{"formula": "CaMnF5", "sg": "C2/c", "case": "magnesium-on-manganese substitution, 1 in 4", "xc": "r2SCAN+rVV10", "remark": "not the ground state", "net magnetic moment of the simulation cell (spin only) [Bohr magnetons]": 11, "largest atomic spin magnetic moment [Bohr magnetons]": 3.190}